Relaxed structures from a DFT study of interstitial H in MoS2 (P63/mmc)

They can include metastable forms and reference structures, such as a clean host or a free molecule. Learned potentials proposed many of the starting structures, and made any amorphous part.

A periodic cell (HMo40S80, charge -1), relaxed in HSE06:
121
Lattice="12.676 0 0 1.5845 -2.7444 -12.324 1.5845 13.7222 0" pbc="T T T"
S 3.168 -1.819 -10.783
S 6.331 -1.818 -10.778
S 9.503 -1.832 -10.781
S 12.67 -1.831 -10.784
S 4.738 0.929 -10.766
S 7.92 0.911 -10.788
S 11.088 0.91 -10.787
S 14.263 0.924 -10.769
S 3.145 3.65 -10.766
S 6.372 3.642 -10.837
S 9.513 3.654 -10.799
S 12.685 3.66 -10.771
S 7.928 6.411 -10.799
S 11.096 6.404 -10.786
S 14.262 6.39 -10.766
S 4.756 6.45 -10.835
S 12.676 9.141 -10.778
S 3.166 9.155 -10.785
S 6.339 9.167 -10.793
S 9.506 9.155 -10.785
Mo 4.786 4.597 -9.38
Mo 6.342 1.842 -9.258
Mo 9.503 1.828 -9.254
Mo 7.923 4.572 -9.274
Mo 11.078 4.572 -9.254
Mo 3.179 7.322 -9.257
Mo 6.336 7.33 -9.272
Mo 9.507 7.321 -9.256
Mo 4.752 10.071 -9.251
Mo 1.576 -0.921 -9.249
Mo 4.745 -0.907 -9.24
Mo 7.921 -0.912 -9.246
Mo 11.086 -0.917 -9.247
Mo 3.143 1.841 -9.199
Mo 12.661 1.823 -9.243
Mo 14.254 4.552 -9.199
Mo 12.674 7.313 -9.241
Mo 7.919 10.069 -9.249
Mo 11.09 10.062 -9.246
Mo 14.258 10.065 -9.247
S 6.297 3.688 -7.752
S 4.755 6.361 -7.751
S 1.556 0.895 -7.702
S 4.768 0.923 -7.706
S 7.917 0.925 -7.717
S 11.077 0.911 -7.71
S 9.487 3.659 -7.719
S 12.639 3.65 -7.704
S 7.912 6.401 -7.737
S 11.082 6.4 -7.713
S 14.27 6.419 -7.707
S 3.173 9.146 -7.717
S 6.332 9.145 -7.718
S 9.502 9.147 -7.714
S 12.674 9.146 -7.71
S 4.747 11.895 -7.708
S 7.919 11.897 -7.71
S 11.088 11.892 -7.709
S 14.254 11.889 -7.709
S 2.994 3.563 -7.494
H 2.021 2.998 -6.647
S 1.589 -0.912 -4.613
S 4.758 -0.911 -4.613
S 7.926 -0.912 -4.617
S 11.097 -0.912 -4.616
S 3.177 1.826 -4.602
S 6.341 1.832 -4.614
S 9.512 1.832 -4.616
S 12.684 1.834 -4.611
S 1.586 4.582 -4.602
S 4.757 4.576 -4.611
S 7.925 4.575 -4.617
S 11.097 4.575 -4.613
S 3.173 7.319 -4.613
S 6.34 7.318 -4.618
S 9.512 7.319 -4.617
S 12.682 7.319 -4.614
S 4.756 10.065 -4.616
S 7.926 10.064 -4.619
S 11.096 10.064 -4.618
S 14.265 10.064 -4.616
Mo 1.588 0.916 -3.072
Mo 4.761 0.915 -3.07
Mo 7.927 0.917 -3.079
Mo 11.096 0.917 -3.077
Mo 3.174 3.662 -3.072
Mo 6.342 3.662 -3.077
Mo 9.511 3.662 -3.079
Mo 12.679 3.662 -3.072
Mo 1.588 6.41 -3.07
Mo 4.758 6.406 -3.076
Mo 7.927 6.406 -3.081
Mo 11.096 6.406 -3.078
Mo 6.342 9.15 -3.082
Mo 9.511 9.15 -3.082
Mo 3.174 9.15 -3.077
Mo 12.679 9.15 -3.08
Mo 4.758 11.894 -3.078
Mo 7.927 11.893 -3.08
Mo 11.095 11.894 -3.081
Mo 14.264 11.894 -3.079
S 3.174 1.831 -1.534
S 6.346 1.832 -1.539
S 9.511 1.832 -1.542
S 12.679 1.831 -1.536
S 1.588 4.578 -1.535
S 4.759 4.576 -1.538
S 7.927 4.577 -1.542
S 11.092 4.577 -1.539
S 3.175 7.324 -1.536
S 6.344 7.322 -1.544
S 9.51 7.321 -1.543
S 12.677 7.325 -1.539
S 1.587 10.065 -1.543
S 4.76 10.064 -1.543
S 7.927 10.064 -1.545
S 11.095 10.065 -1.544
S 3.173 12.806 -1.54
S 6.344 12.805 -1.539
S 9.512 12.809 -1.544
S 12.679 12.808 -1.542

A periodic cell (HMo40S80, net moment 1 μB), relaxed in HSE06:
121
Lattice="12.676 0 0 1.5845 -2.7444 -12.324 1.5845 13.7222 0" pbc="T T T"
S 3.168 -1.827 -10.78
S 6.336 -1.828 -10.781
S 9.508 -1.829 -10.782
S 12.677 -1.829 -10.781
S 4.752 0.915 -10.781
S 7.921 0.913 -10.786
S 11.094 0.912 -10.786
S 14.262 0.915 -10.781
S 3.17 3.66 -10.782
S 6.336 3.659 -10.786
S 9.508 3.657 -10.79
S 12.68 3.659 -10.786
S 4.75 6.405 -10.785
S 7.921 6.407 -10.79
S 11.095 6.407 -10.789
S 14.262 6.405 -10.783
S 3.169 9.15 -10.781
S 6.335 9.153 -10.785
S 9.508 9.153 -10.786
S 12.678 9.151 -10.783
Mo 9.508 1.826 -9.253
Mo 7.923 4.575 -9.255
Mo 11.095 4.576 -9.255
Mo 6.334 7.322 -9.252
Mo 9.509 7.322 -9.254
Mo 1.584 -0.913 -9.243
Mo 4.753 -0.914 -9.243
Mo 7.922 -0.914 -9.247
Mo 11.092 -0.914 -9.246
Mo 3.169 1.831 -9.244
Mo 6.339 1.83 -9.248
Mo 12.676 1.831 -9.248
Mo 4.754 4.576 -9.247
Mo 14.262 4.575 -9.247
Mo 3.169 7.32 -9.246
Mo 12.677 7.32 -9.249
Mo 4.753 10.065 -9.245
Mo 7.922 10.064 -9.247
Mo 11.092 10.064 -9.247
Mo 14.261 10.064 -9.244
S 1.584 0.918 -7.708
S 4.755 0.917 -7.708
S 7.923 0.916 -7.712
S 11.091 0.916 -7.712
S 3.17 3.662 -7.709
S 6.34 3.662 -7.713
S 9.512 3.656 -7.726
S 12.675 3.662 -7.713
S 4.754 6.406 -7.711
S 7.922 6.411 -7.725
S 11.091 6.404 -7.716
S 14.26 6.405 -7.71
S 3.169 9.149 -7.708
S 6.337 9.149 -7.712
S 9.507 9.148 -7.713
S 12.676 9.149 -7.71
S 4.753 11.894 -7.707
S 7.923 11.893 -7.709
S 11.091 11.894 -7.71
S 14.26 11.894 -7.708
H 8.87 5.119 -5.711
S 8.027 4.632 -4.732
S 1.585 -0.917 -4.611
S 4.75 -0.918 -4.609
S 7.92 -0.92 -4.613
S 11.093 -0.92 -4.615
S 3.17 1.827 -4.596
S 6.328 1.833 -4.589
S 9.506 1.813 -4.62
S 12.682 1.826 -4.612
S 1.589 4.569 -4.605
S 4.755 4.559 -4.589
S 11.117 4.575 -4.612
S 3.165 7.313 -4.611
S 6.325 7.32 -4.62
S 9.524 7.336 -4.614
S 12.679 7.316 -4.611
S 4.75 10.06 -4.615
S 7.923 10.063 -4.616
S 11.095 10.063 -4.614
S 14.259 10.06 -4.614
Mo 1.582 0.909 -3.07
Mo 4.749 0.899 -3.06
Mo 7.924 0.909 -3.078
Mo 11.092 0.912 -3.081
Mo 3.159 3.658 -3.058
Mo 9.523 3.657 -3.101
Mo 12.68 3.656 -3.071
Mo 1.582 6.401 -3.071
Mo 4.752 6.404 -3.077
Mo 7.931 6.416 -3.101
Mo 11.096 6.405 -3.073
Mo 3.166 9.145 -3.078
Mo 6.338 9.145 -3.082
Mo 12.676 9.146 -3.076
Mo 9.51 9.152 -3.076
Mo 4.751 11.886 -3.075
Mo 7.92 11.888 -3.076
Mo 11.092 11.889 -3.078
Mo 14.26 11.889 -3.077
Mo 6.287 3.626 -2.999
S 9.508 1.831 -1.552
S 7.923 4.572 -1.573
S 6.343 7.315 -1.552
S 3.162 1.821 -1.528
S 6.334 1.79 -1.506
S 12.671 1.824 -1.537
S 1.574 4.575 -1.528
S 4.723 4.586 -1.505
S 11.085 4.568 -1.542
S 3.169 7.319 -1.539
S 9.502 7.317 -1.544
S 12.675 7.319 -1.536
S 1.584 10.061 -1.54
S 4.753 10.055 -1.542
S 7.92 10.058 -1.541
S 11.093 10.063 -1.539
S 3.167 12.8 -1.538
S 6.334 12.79 -1.533
S 9.508 12.802 -1.542
S 12.676 12.806 -1.542

A periodic cell (HMo40S80, charge +1), relaxed in HSE06:
121
Lattice="12.676 0 0 1.5845 -2.7444 -12.324 1.5845 13.7222 0" pbc="T T T"
S 3.165 -1.823 -10.783
S 6.327 -1.818 -10.786
S 9.515 -1.818 -10.786
S 12.677 -1.823 -10.782
S 4.748 0.921 -10.786
S 7.921 0.914 -10.783
S 11.093 0.92 -10.785
S 14.26 0.919 -10.786
S 3.167 3.665 -10.786
S 6.334 3.656 -10.785
S 9.506 3.656 -10.782
S 12.678 3.659 -10.785
S 4.753 6.407 -10.783
S 7.918 6.392 -10.786
S 11.093 6.393 -10.786
S 14.259 6.409 -10.783
S 3.168 9.153 -10.785
S 6.326 9.154 -10.786
S 12.686 9.155 -10.786
S 9.506 9.15 -10.739
Mo 1.584 -0.908 -9.246
Mo 4.748 -0.903 -9.245
Mo 7.921 -0.915 -9.247
Mo 11.094 -0.904 -9.245
Mo 3.166 1.836 -9.248
Mo 6.334 1.83 -9.248
Mo 9.507 1.829 -9.247
Mo 12.678 1.833 -9.248
Mo 4.752 4.576 -9.248
Mo 7.916 4.567 -9.245
Mo 11.096 4.569 -9.245
Mo 14.259 4.578 -9.248
Mo 3.168 7.325 -9.248
Mo 6.339 7.322 -9.247
Mo 9.505 7.269 -9.24
Mo 12.673 7.323 -9.247
Mo 4.746 10.066 -9.245
Mo 7.877 10.092 -9.24
Mo 11.134 10.092 -9.24
Mo 14.266 10.067 -9.245
S 9.505 9.151 -7.811
S 1.585 0.921 -7.709
S 4.747 0.925 -7.709
S 7.92 0.916 -7.711
S 11.095 0.924 -7.708
S 3.167 3.665 -7.71
S 6.331 3.655 -7.709
S 9.506 3.653 -7.709
S 12.681 3.658 -7.709
S 4.751 6.406 -7.712
S 7.908 6.384 -7.704
S 11.104 6.385 -7.704
S 14.26 6.408 -7.712
S 3.168 9.152 -7.708
S 6.314 9.15 -7.704
S 12.697 9.151 -7.704
S 4.747 11.901 -7.708
S 7.909 11.917 -7.704
S 11.101 11.917 -7.704
S 14.264 11.901 -7.708
H 9.502 9.156 -6.453
S 1.585 -0.917 -4.616
S 4.753 -0.915 -4.615
S 7.923 -0.913 -4.615
S 11.093 -0.914 -4.615
S 3.169 1.827 -4.616
S 6.338 1.828 -4.616
S 9.508 1.829 -4.616
S 12.677 1.828 -4.617
S 1.586 4.571 -4.617
S 4.753 4.571 -4.617
S 7.921 4.571 -4.616
S 11.094 4.571 -4.616
S 3.169 7.316 -4.617
S 6.336 7.315 -4.616
S 9.507 7.313 -4.612
S 12.679 7.315 -4.617
S 4.753 10.061 -4.615
S 7.92 10.063 -4.611
S 11.095 10.063 -4.611
S 14.262 10.061 -4.615
Mo 1.585 0.913 -3.08
Mo 4.753 0.914 -3.079
Mo 7.923 0.915 -3.08
Mo 11.092 0.915 -3.08
Mo 3.169 3.657 -3.081
Mo 6.338 3.658 -3.08
Mo 9.507 3.659 -3.08
Mo 12.677 3.657 -3.08
Mo 1.586 6.401 -3.081
Mo 4.753 6.401 -3.081
Mo 7.92 6.401 -3.08
Mo 11.095 6.401 -3.08
Mo 3.169 9.146 -3.08
Mo 6.336 9.144 -3.079
Mo 9.507 9.147 -3.074
Mo 12.679 9.144 -3.08
Mo 4.754 11.891 -3.079
Mo 7.924 11.895 -3.079
Mo 11.091 11.895 -3.079
Mo 14.261 11.891 -3.08
S 3.169 1.829 -1.544
S 6.338 1.829 -1.543
S 9.508 1.83 -1.544
S 12.677 1.829 -1.544
S 1.585 4.572 -1.544
S 4.753 4.572 -1.544
S 7.922 4.572 -1.544
S 11.093 4.572 -1.544
S 3.169 7.316 -1.544
S 6.336 7.315 -1.543
S 9.508 7.314 -1.544
S 12.678 7.316 -1.543
S 1.585 10.061 -1.543
S 4.753 10.061 -1.543
S 7.921 10.063 -1.543
S 11.094 10.063 -1.543
S 3.169 12.806 -1.544
S 6.338 12.807 -1.543
S 9.507 12.809 -1.542
S 12.677 12.808 -1.544

A periodic cell (HMo40S80, charge +1), relaxed in HSE06:
121
Lattice="12.676 0 0 1.5845 -2.7444 -12.324 1.5845 13.7222 0" pbc="T T T"
S 3.175 -1.825 -10.78
S 6.344 -1.827 -10.78
S 9.514 -1.826 -10.781
S 12.684 -1.825 -10.78
S 4.76 0.918 -10.78
S 7.93 0.917 -10.782
S 11.098 0.918 -10.781
S 14.268 0.92 -10.78
S 3.175 3.665 -10.781
S 6.343 3.663 -10.781
S 9.516 3.662 -10.781
S 12.684 3.665 -10.781
S 4.759 6.41 -10.781
S 7.929 6.411 -10.78
S 11.1 6.41 -10.781
S 14.268 6.41 -10.78
S 3.176 9.153 -10.78
S 6.344 9.153 -10.78
S 9.515 9.153 -10.78
S 12.684 9.153 -10.78
Mo 7.929 4.579 -9.25
Mo 1.591 -0.91 -9.244
Mo 4.76 -0.911 -9.244
Mo 7.93 -0.912 -9.244
Mo 11.099 -0.911 -9.245
Mo 3.176 1.835 -9.244
Mo 6.346 1.83 -9.245
Mo 9.513 1.831 -9.245
Mo 12.683 1.835 -9.245
Mo 4.758 4.581 -9.244
Mo 11.101 4.581 -9.245
Mo 14.268 4.58 -9.244
Mo 3.175 7.324 -9.243
Mo 6.341 7.324 -9.244
Mo 9.517 7.324 -9.244
Mo 12.684 7.324 -9.243
Mo 4.76 10.068 -9.244
Mo 7.929 10.067 -9.244
Mo 11.099 10.068 -9.244
Mo 14.268 10.068 -9.243
S 1.591 0.921 -7.708
S 4.76 0.918 -7.709
S 7.929 0.916 -7.709
S 11.099 0.918 -7.709
S 3.174 3.665 -7.709
S 6.342 3.662 -7.713
S 9.517 3.662 -7.713
S 12.684 3.665 -7.709
S 4.758 6.41 -7.707
S 7.929 6.412 -7.712
S 11.101 6.41 -7.708
S 14.267 6.409 -7.707
S 3.175 9.154 -7.707
S 6.343 9.155 -7.708
S 9.515 9.154 -7.708
S 12.684 9.154 -7.707
S 4.76 11.898 -7.707
S 7.929 11.896 -7.708
S 11.099 11.897 -7.708
S 14.268 11.898 -7.708
H 7.935 4.573 -5.871
S 1.592 -0.917 -4.615
S 4.758 -0.919 -4.616
S 7.933 -0.912 -4.613
S 11.106 -0.92 -4.615
S 3.173 1.825 -4.616
S 6.336 1.809 -4.62
S 9.528 1.809 -4.62
S 12.69 1.826 -4.616
S 1.593 4.575 -4.616
S 4.74 4.576 -4.62
S 11.123 4.576 -4.62
S 3.177 7.319 -4.612
S 6.334 7.341 -4.62
S 9.53 7.342 -4.62
S 12.686 7.32 -4.612
S 4.757 10.069 -4.615
S 7.931 10.073 -4.615
S 11.106 10.072 -4.615
S 14.27 10.061 -4.614
S 7.932 4.576 -4.513
Mo 1.593 0.912 -3.078
Mo 4.759 0.908 -3.079
Mo 7.932 0.919 -3.077
Mo 11.104 0.908 -3.079
Mo 6.303 3.635 -3.084
Mo 9.56 3.635 -3.083
Mo 3.172 3.66 -3.079
Mo 12.691 3.66 -3.079
Mo 1.593 6.402 -3.076
Mo 4.765 6.404 -3.077
Mo 11.099 6.404 -3.077
Mo 7.932 6.458 -3.084
Mo 3.178 9.149 -3.076
Mo 6.341 9.158 -3.079
Mo 9.522 9.159 -3.079
Mo 12.685 9.151 -3.076
Mo 4.76 11.894 -3.076
Mo 7.93 11.898 -3.077
Mo 11.103 11.897 -3.076
Mo 14.271 11.89 -3.076
S 7.932 4.576 -1.585
S 3.175 1.827 -1.541
S 6.338 1.823 -1.538
S 9.526 1.822 -1.538
S 12.687 1.828 -1.541
S 1.593 4.573 -1.539
S 4.752 4.571 -1.538
S 11.112 4.572 -1.537
S 3.179 7.318 -1.54
S 6.344 7.333 -1.538
S 9.519 7.334 -1.538
S 12.684 7.319 -1.541
S 1.594 10.062 -1.538
S 4.759 10.067 -1.538
S 7.931 10.07 -1.542
S 11.103 10.07 -1.539
S 3.177 12.807 -1.538
S 6.344 12.806 -1.539
S 9.516 12.812 -1.541
S 12.689 12.805 -1.538

A periodic cell (HMo40S80, charge -1), relaxed in HSE06:
121
Lattice="12.676 0 0 1.5845 -2.7444 -12.324 1.5845 13.7222 0" pbc="T T T"
S 3.162 -1.832 -10.78
S 6.329 -1.833 -10.782
S 9.502 -1.833 -10.782
S 12.67 -1.833 -10.781
S 4.745 0.91 -10.781
S 7.914 0.908 -10.789
S 11.088 0.907 -10.786
S 14.255 0.91 -10.782
S 3.162 3.655 -10.783
S 6.33 3.655 -10.787
S 9.501 3.654 -10.79
S 12.673 3.654 -10.786
S 4.743 6.4 -10.786
S 7.915 6.401 -10.79
S 11.086 6.401 -10.788
S 14.254 6.4 -10.783
S 3.162 9.145 -10.781
S 6.329 9.149 -10.786
S 9.501 9.148 -10.785
S 12.671 9.146 -10.783
Mo 9.501 1.822 -9.255
Mo 7.915 4.57 -9.253
Mo 11.086 4.57 -9.253
Mo 6.328 7.317 -9.255
Mo 9.501 7.315 -9.253
Mo 1.578 -0.918 -9.243
Mo 4.747 -0.918 -9.243
Mo 7.916 -0.918 -9.248
Mo 11.086 -0.919 -9.245
Mo 3.163 1.826 -9.244
Mo 6.331 1.826 -9.249
Mo 12.669 1.826 -9.247
Mo 4.747 4.57 -9.248
Mo 14.254 4.57 -9.246
Mo 3.162 7.315 -9.246
Mo 12.669 7.315 -9.248
Mo 4.746 10.06 -9.245
Mo 7.915 10.06 -9.247
Mo 11.085 10.06 -9.246
Mo 14.254 10.06 -9.244
S 1.577 0.913 -7.708
S 4.749 0.914 -7.707
S 7.917 0.913 -7.712
S 11.083 0.913 -7.711
S 9.503 3.649 -7.723
S 3.164 3.657 -7.708
S 6.332 3.656 -7.714
S 12.668 3.656 -7.712
S 4.748 6.4 -7.711
S 7.912 6.405 -7.723
S 11.081 6.398 -7.714
S 14.253 6.4 -7.709
S 3.163 9.144 -7.708
S 6.331 9.143 -7.712
S 9.5 9.143 -7.712
S 12.669 9.143 -7.709
S 4.747 11.89 -7.706
S 7.917 11.889 -7.709
S 11.084 11.89 -7.709
S 14.254 11.889 -7.707
H 9.068 5.234 -5.678
S 8.094 4.669 -4.83
S 1.587 -0.915 -4.611
S 4.756 -0.914 -4.607
S 7.915 -0.914 -4.608
S 11.09 -0.915 -4.615
S 3.177 1.831 -4.589
S 9.494 1.813 -4.618
S 12.683 1.832 -4.612
S 6.334 1.871 -4.574
S 4.792 4.544 -4.574
S 1.601 4.573 -4.606
S 11.126 4.581 -4.621
S 3.172 7.307 -4.608
S 6.321 7.309 -4.619
S 9.532 7.337 -4.623
S 12.688 7.32 -4.615
S 4.754 10.057 -4.615
S 7.926 10.059 -4.617
S 11.096 10.065 -4.616
S 14.262 10.062 -4.616
Mo 1.582 0.911 -3.07
Mo 4.753 0.902 -3.053
Mo 7.909 0.909 -3.068
Mo 11.091 0.919 -3.084
Mo 3.166 3.66 -3.051
Mo 9.511 3.68 -3.126
Mo 12.687 3.66 -3.071
Mo 1.586 6.404 -3.071
Mo 4.747 6.39 -3.067
Mo 7.946 6.391 -3.126
Mo 11.104 6.409 -3.082
Mo 3.167 9.144 -3.079
Mo 6.343 9.139 -3.085
Mo 12.679 9.148 -3.079
Mo 9.513 9.152 -3.076
Mo 4.754 11.885 -3.077
Mo 7.921 11.883 -3.074
Mo 11.091 11.889 -3.078
Mo 14.26 11.892 -3.079
Mo 6.302 3.634 -2.945
S 9.503 1.842 -1.56
S 7.944 4.582 -1.559
S 11.08 4.571 -1.554
S 6.351 7.303 -1.56
S 9.501 7.308 -1.556
S 3.161 1.82 -1.526
S 6.333 1.781 -1.49
S 12.668 1.828 -1.54
S 1.576 4.578 -1.527
S 4.717 4.59 -1.489
S 3.169 7.321 -1.538
S 12.677 7.322 -1.538
S 4.758 10.05 -1.547
S 1.585 10.064 -1.544
S 7.921 10.051 -1.542
S 11.095 10.063 -1.541
S 3.167 12.799 -1.541
S 6.334 12.787 -1.532
S 9.507 12.799 -1.54
S 12.673 12.813 -1.547
